First-principles data

SiO2-covered Si(111) (model #2), Si atom (bonded to 3 Si at 2.36 to 2.37 Å; 0.0 Å from the defect's centre; 0.6 Å into the Si from the interface) at a Si dangling bond (backed by three Si, a centre of the Pb family) (charge -1; 0.6 Å into the Si from the interface) in a stack
functional: r2SCAN ΔSCF on HSE06 geometries
remark: atoms' shifts narrowly missed their lab check; one small model of the interface; the frozen core made Si's shifts 12% too large in test molecules
defect-induced shift in the Si 2p binding energy of the same atom: -1.51 eV

Al7BN8 [Cm, monoclinic], Ce replacing Al, ordered compound, not a random alloy, Wyckoff site 4b, 4 × N at d_avg = 1.90 Å
functional: r2SCAN
remark: the spin is unsure
μ_Ce in the PAW sphere at defect charge state q = 0: 0.91 μB
μ_Ce in the PAW sphere at defect charge state q = -1: 1.12 μB
μ_Ce in the PAW sphere at defect charge state q = -2: 0.93 μB